First-principles data

- 4H-ZnS (P63mc): LAK computed largest energy gap near the Fermi level 3.096 eV, computed HOMO-LUMO gap 3.096 eV [experiment: band gap = 3.85 eV (4H)]
- TaTiRu2 (#51): LDA DOS within ~0.2 eV of EF 0.679 states/eV per atom